Formula, Method, ε(+/−) depth [eV], Effective electron correlation energy U [eV], Franck-Condon ionization energy [eV]
S center in Al₄₈N₄₈ at +1.3% lattice strain, "VASP (PBEsol, Makov-Payne)", -0.289, 0.694, 0.488